Simulation summary

| Compound | Case | Method | Remark | Change in the electrostatic potential discontinuity, top-side minus bottom-side vacuum [mV] | Magnitude of ΔP_2D/2 on switching (out-of-plane dipole per unit area) [pC/m] |
|---|---|---|---|---|---|
| stack of two antiparallel ZrSe2 monolayers slipping from the AbC AcB to the AbC BaC stacking sequence | at 1 GPa vertical pressure, sites listed from the bottom up, capitals for anions | HSE06-D3(BJ) on r2SCAN+rVV10 geometries | not checked against measurements | -128.5 | 0.569 |
| 2 QL α-In2Se3 film (octahedral sides out, tetrahedral sides in) sheared from AcBbA BcCaB to AcBbA CaAbC stacking order | +4% equibiaxial strain, bottom-up stacking notation, uppercase anions | HSE06-D3(BJ) on r2SCAN+rVV10 geometries | not checked against measurements | -65.7 | 0.291 |